{"formula": "hexagonal Al3PtTi2", "sg": "P63/mmc", "case": "(10-10) face, slab thickness = 8.9 Å", "xc": "HSE", "total magnetic moment per atom [μB per atom]": 0.41}
{"formula": "rhombohedral Ti2GeN", "sg": "R-3m", "xc": "HSE", "remark": "doubtful: it includes the strain energy of another functional's geometry", "formation energy per atom [eV per atom]": -1.18}
{"formula": "beta-As2Te3", "sg": "R-3m", "case": "calcium substitutional on tellurium (CaTe) (6-fold site), site fraction 1/21", "xc": "vdW-DF2", "remark": "doubtful: it includes the strain energy of another functional's geometry", "ΔE_sub [eV]": -2.35}
{"formula": "orthorhombic GaNb4Te6Se2", "sg": "Imm2", "case": "neutral antisite tellurium on the niobium sublattice (TeNb) (next to 3 Nb, 1 Se and 5 Te), 26-atom supercell", "xc": "HLE17", "density of states N(E) averaged over approximately EF ± 0.4 eV [states/eV per atom]": 0.450}